When the etch step HCl(g) → Cl (on 1 Ga) + H (on 1 As) (HCl splitting its H-Cl bond, starting over Ga and As) on bare GaAs(110) (1.35 nm² cell) is calculated with r²SCAN+rVV10 (remark: charges from the smooth valence density), the Bader charge of the reacting Ga atom at the transition state is 0.82 e, the Bader charge of the reacting As atom at the transition state is -0.64 e, the Bader charge of the reacting Cl atom at the transition state is -0.50 e and the Bader charge of the reacting H atom at the transition state is 0.20 e.

We ran r²SCAN ΔSCF on r²SCAN+rVV10 geometries on a surface O atom (bonded to 2 Hf, and to Hf of the adsorbate; 0.6 Å below the adsorbate-free surface's top heavy atom) beside the adsorbed product of the step (O)2Hf(NMe2)2* + H2O → (O)2Hf(NMe2)(OH)* + HNMe2 (earlier: Hf(NMe2)4 binds at O-H and loses NMe2 as HNMe2, then the grafted group loses NMe2 as HNMe2 to another O-H) on hydroxylated ($\bar{1}$11) surface of monoclinic HfO$_{2}$ with 2.3 terminal and 2.3 bridging OH groups per nm² (adsorbed at a surface density of 0.76 × 10¹⁴ per cm²) (remark: its lab check passed, but had no case like this; the product may have lower forms) and found that its core-level O 1s binding energy (from the vacuum level of the adsorbate-free surface, calibrated to one measured line) is 535.31 eV, its core-level O 1s binding-energy shift (relative to the substrate's own line) is 0.11 eV, its initial-state part of the O 1s shift (relative to the substrate's own line) is -0.06 eV and its final-state (screening) part of the O 1s shift (relative to the substrate's own line) is 0.17 eV.

We ran r²SCAN+rVV10 on the short-circuited RuO$_{2}$(100)/Pca2_1-Hf$_{0.5}$Zr$_{0.5}$O$_{2}$(001)/RuO$_{2}$(100) heterostructure with each electrode terminated by its O plane (8 cation planes thick, ordered alloy, rutile RuO2 strained to fit the film, abrupt single-domain model, polarization counted from cubic fluorite, polarized from bottom to top, with one O moved from the film's outermost layer into the electrode at the top interface, one per 79 Å², neutral cell) (remark: not checked against measurements; an energy is sensitive to spin; the moved atom left the layer that it was put in; the defect is spread over several sites; an unfinished lab check has two electrodes in the wrong order; the film became distorted at an interface) and found that its energy to move that O into the electrode is 4.29 eV.

We ran PBEsol on rescaled r²SCAN geometries on palladium silicide [P$\bar{6}$2m, #189] (remark: not checked against measurements) and found that its bulk ballistic conductance per area at 300 K (along [2-1-10]) is 0.353 ×10¹⁵ S/m².

We ran rev-vdW-DF2//r²SCAN+rVV10 on the etch step *OH + *OH → *O + H2O(g) (H2O forming from OH and a neighbouring OH; once the site has reacted with 2 HF) on unmodified anatase TiO$_{2}$(101) (cell area 1.16 nm²) (remark: not checked against measurements; the initial surface may have a lower form) and found that its activation barrier is 0.58 eV and its reverse barrier (from the adsorbed products) is 0.27 eV.

When gaseous RuOI (name: iodooxoruthenium) is calculated with PBE0-D3(BJ)//ωB97X-D3(BJ) (remark: not checked against measurements; a ground state's spin is unsure; probably a little low, as the bonds to iodine come out too short), the vertical electron affinity is 2.04 eV.

When Sn diffusing interstitially in titanium disilicide [Fddd, #70] (lattice constants ordered as a < b < c) is calculated with r2SCAN (remark: not checked against measurements), the migration barrier (along [10-1]) is 1.74 eV, the migration barrier (in all three dimensions) is 1.89 eV, the solution energy at the highest saddle (against bulk Sn) is 5.29 eV, the energy of the true interstitial above the lowest form, where it takes a host atom's site is 3.22 eV and the migration barrier as a true interstitial, never resting on a host atom's site is 2.32 eV.

We ran transition-state theory on r²SCAN+rVV10 on the reaction H2(g) → H* + H* (dissociative adsorption; H goes to the In adatom and H to the In rest atom) at an adatom and the nearest rest atom (bare In and bare In) on clean InN(0001)-(2×2) with In adatoms (surface supercell of 1.30 nm²) (remark: this method missed its lab check on barriers; the path was followed in a higher electronic state) and found that its log10 of the rate of crossing the barrier in s⁻¹ (from the gas at 1 Torr, per free site, 400 °C) is 0.7, its log10 of the rate of crossing the barrier in s⁻¹ (from the gas at 1 Torr, per free site, 550 °C) is 1.2 and its log10 of the rate of crossing the barrier in s⁻¹ (from the gas at 1 Torr, per free site, 700 °C) is 1.6.

When the Al–F complex (AlSi–FO) in alpha-quartz silica (charge +1, spin 1/2, about C1 symmetry, nucleus: Al with 3 O at 1.65 to 1.72 Å and 1 F at 1.81 Å, part of the defect, 1.72 Å from the atom with the most spin) is calculated with HSE06 (remark: HSE06, which gave the structure, may spread the hole too far; the isotropic part lacks core polarization), the principal ²⁷Al hyperfine value (smallest in size) is -36.0 MHz, the principal ²⁷Al hyperfine value (middle in size) is -38.4 MHz and the principal ²⁷Al hyperfine value (largest in size) is -39.3 MHz.

We ran r2SCAN on Ti2N [P42/mnm] and found that its mean Bader charge of Ti is 1.01 e and its mean Bader charge of N is -2.02 e.

We ran B2GP-PLYP-D3(BJ)//ωB97X-D3(BJ) on the gas-phase ion-pair formation e⁻ + SnClBr3 → SnBr3⁺ + Cl⁻ + e⁻ (remark: not checked against measurements) and found that its thermochemical threshold energy at 0 K is 8.13 eV.

When a contact between Al-terminated and Al$_{2}$-terminated (110) faces of theta-phase CuAl$_{2}$ with 11.5 nitrogen atoms per square nanometer in between (stacking from bottom to top, close-packed rows parallel) is calculated with r2SCAN (remark: an idealized interface), the net Bader charge per area of the N is -28.3 e/nm².

We ran r²SCAN + Boltzmann transport with a constant relaxation time on Rh$_{3}$LuB$_{2}$ [P6/mmm, #191] (r2SCAN-relaxed structure) (remark: this method missed its lab check on Hall coefficients for a constant mean free path; may not be converged; so anisotropic that a polycrystal's value can lie far from the mean) and found that its ordinary weak-field Hall coefficient at 295 K (negative if electron-like) (field along a) is 1.78 ×10⁻¹⁰ m³/C, its ordinary weak-field Hall coefficient at 295 K (negative if electron-like) (field along c) is 0.524 ×10⁻¹⁰ m³/C and its ordinary weak-field Hall coefficient at 295 K (negative if electron-like) (averaged over directions) is 1.36 ×10⁻¹⁰ m³/C.

We ran r2SCAN on an O vacancy (charge +1; the missing O was bonded to 2 In and 1 Zn; nearest metals Zn at 1.9 Å, In at 2.2 Å, In at 2.5 Å, Zn at 2.8 Å and Zn at 3.1 Å) in a-InGaZnO$_{4}$ (cooling rate 270 K/ps) (remark: not checked against measurements; a learned potential made the glass; this form is never the stable one in HSE06) and found that its standard deviation of the whole ESR pattern from In, Ga and H hyperfine splittings is 305.1 mT, its standard deviation of the whole ESR pattern from In, Ga and H hyperfine splittings (without the nucleus that adds most) is 7.6 mT and its participation ratio of the spin (as a share of a cell of about 170 atoms) is 0.049.

When gaseous CuCp(SMe2) (name: (cyclopentadienyl)(dimethyl sulfide)copper) is calculated with ωB97M-V//ωB97X-D3(BJ), the C 2p share of the extra electron's orbital in the fragmented anion is 43 %, the Cu 3d share of the extra electron's orbital in the fragmented anion is 30 %, the S 3p share of the extra electron's orbital in the fragmented anion is 25 % and the root-mean-square radius of the extra electron's orbital in the fragmented anion is 2.3 Å.

When the band of the scissor of NH2 bonded to Si (2 modes per cell) at the reacting site after the step N-H* + Si(nPr)Cl3 → N-Si(nPr)Cl2* + HCl on β-Si$_{3}$N$_{4}$(0001) with NH$_{2}$ and NH coverages of 6.0 and 6.0 nm⁻² (simulation cell of 1.5 nm²) is calculated with r²SCAN+rVV10 (remark: not checked against measurements; the product may have lower forms), the infrared intensity (per cell, field normal to the surface) is 30 km/mol.

When a vacancy of Se beside a vacancy of Se across the layer in free-standing monolayer 2H-WSe2 is calculated with r²SCAN+rVV10 (remark: such values missed their lab check), the transition level above valence band (0/-1) is 1.46 eV, the transition level below conduction band (0/-1) is 0.24 eV, the transition level relative to the vacuum level (0/-1) is -3.89 eV, the transition level above valence band (-1/-2) is 2.28 eV, the transition level below conduction band (-1/-2) is -0.58 eV and the transition level relative to the vacuum level (-1/-2) is -3.06 eV.

When S substituting for Al at the coincidence interface of RuAl(110) with Si-terminated 3C-SiC(111) (one solute atom per 1.64 nm², matched at 13:20 surface cells, rotated by 16.1°, SiC strained by 0.8% and -1.3%) is calculated with r2SCAN (remark: this method missed its lab check; an idealized interface, with no sites tried inside the SiC; the host has moments that may be an artifact; includes a transfer of charge that parted faces wouldn't have), the Rice-Wang change in the work of separation per solute atom (negative if embrittling) (solute on the SiC fracture surface) is 0.35 eV and the change in the work of separation per area (solute on the SiC fracture surface) is 0.03 J/m².

When the first transition state in the aqueous cleavage of the Si-N bond of SiH(NH2)2-NHSiH3 (a cluster model of hydrogen-rich nitride or polysilazane) by water (3 further explicit waters, in pure water, associative path; at this point: Si-O forms) is calculated with ωB97M-V/SMD//B3LYP-D4, the Si-N Wiberg bond order (bond to the leaving group) is 0.83, the intrinsic atomic orbital charge on the central Si is 1.50 e, the intrinsic atomic orbital charge on the leaving N is -1.19 e and the Si-O Wiberg bond order (forming bond) is 0.09.

When substitutional Sr on the C site (SrC) in β-silicon carbide (charge state +4) is calculated with PBEsol (remark: from a small supercell, whose images affect the defect strongly), the distance from Sr to Si (the 4 nearest Si) is 2.68 Å.

We ran transition-state theory on r²SCAN+rVV10 on the reaction HfCp(NMe2)3 → C11H22HfN3* + H* (by C-H scission; HfCp(NMe2)3 = (cyclopentadienyl)tris(dimethylamido)hafnium) at a full inhibitor layer of butylamine (bound by BuNH2 → C4H10N* + ½ H2; 2.5 per nm²), less one molecule per cell, on bare Ru(0001) surface (A = 1.57 nm², P = 10 Pa) (remark: not checked against measurements; an unconfirmed saddle; assumes that the H is carried off; with estimated vibrations) and found that its log10 of the net rate per site in s⁻¹, ignoring competing reactions (150 °C) is 4.0, its log10 of the net rate per site in s⁻¹, ignoring competing reactions (250 °C) is 4.1 and its log10 of the net rate per site in s⁻¹, ignoring competing reactions (350 °C) is 3.9.

We ran HSE06 (relaxed in HSE06) on a single H trapped at an O vacancy in amorphous Ga–Zn–O with an Ga:Zn cation ratio of 1:5 (remark: a learned potential made the glass; not checked against measurements; leaves out levels buried in the valence band; some of its traps are shallow in r2SCAN, and may ionise in a larger cell) and found that its standard deviation over sites of the filled Kohn-Sham defect level (charge -1) is 0.40 eV.

When Ti(CH$_{3}$CH(CH$_{3}$)O)(NH$_{2}$)* + H* → Ti(NH$_{2}$)* + CH$_{3}$CH(CH$_{3}$)OH* on the N/Ti-terminated TiN(100) surface is calculated with rev-vdW-DF2, the Ti-O distance in the transition state (breaking bond) is 3.44 Å, the O-H distance in the transition state (forming bond) is 0.98 Å, the magnitude of the transition state's imaginary frequency (rigid slab) is 78 cm-1, the net Bader charge on the adsorbate in the transition state is 0.13 e and the zero-point correction to the forward barrier is 0.12 eV.

When Mo(CO)6 adsorbed on a full inhibitor layer of benzaldehyde (bound by benzaldehyde → C7H5O* + ½ H2; 2.0 per nm²) on bare W(110) surface (A = 1.48 nm², P = 10 Pa) is calculated with transition-state theory on r²SCAN+rVV10 (remark: not checked against measurements; with estimated vibrations), the log10 of the equilibrium fractional coverage by the intact molecule, ignoring reactions (250 °C) is -8.6.

When the gas-phase reaction SiH2(CH3)2 → Si(CH3)2 + H2 is calculated with transition-state theory on CCSD(T)//PBE0-D3(BJ) with Lindemann falloff (remark: the same calculation in ωB97M-V missed its lab check on main-group rates), the log10 of the rate constant in s⁻¹ (300 °C, in 100 Pa of N2) is -11.8.

We ran scalar-relativistic Hartree-Fock on the Mn–Ni pair (neutral atoms, isolated) (lowest-energy state found, with respect to the isolated atoms) (remark: not checked against measurements) and found that its interaction energy (2 Å apart) is 2.967 eV.

We ran rev-vdW-DF2 on the dissociation step *RhH(PF$_{3}$)$_{4}$ → *RhH(PF$_{3}$)$_{3}$ + *PF$_{3}$ on the (111) facet of Rh (remark: this method missed its lab check; no saddle was found on the path) and found that its energy of the proposed path's top relative to the gas-phase reactant is -1.23 eV.

We ran PBEsol + defect scattering theory on substitutional Ir on the Ni site (IrNi) in nickel monosilicide [Pnma, #62] (remark: not checked against measurements) and found that its residual resistivity in the dilute limit (averaged over directions) is 5.18 μΩ cm per at.%.

When the band of the bend of SiH bonded to three Si (the higher in wavenumber of 2 such; one mode per cell) at the reacting site after the step Si2H5* → SiH* + SiH4(g) (at two bonded surface atoms (Si-Si2H5 and Si-H)) on otherwise H-passivated (110) surface of Si (simulation cell of 1.3 nm²) is calculated with PBEsol (remark: not checked against measurements; the product may have lower forms; rough, from few k-points), the infrared intensity (per cell, summed over both in-plane directions) is 370 km/mol.

We ran r2SCAN on diffusion of the Si vacancy in bulk tetragonal MoSi2 (remark: this method missed its lab check) and found that its migration barrier is 0.58 eV.

We ran r2SCAN on the (22-45) twin boundary in WC-type MoP (remark: not checked against measurements) and found that its work of separation is 2.82 J/m².

We ran ωB97M-V/SMD//B3LYP-D4 on the cleavage of the Si–H bond in the silicon cluster model Si(SiH$_{3}$)(OH)$_{2}$–H by HF in aqueous solution (with 3 extra explicit water molecules and 1 M etchant, via an associative route) (remark: this method missed its lab check; the change with temperature is unreliable) and found that its Gibbs energy barrier at 80 °C (largest rise from the reactants or any minimum reached first) is 74.7 kJ/mol and its log10 of the Eyring rate per bond in s⁻¹ (80 °C, 1 mol/L of etchant) is 1.8.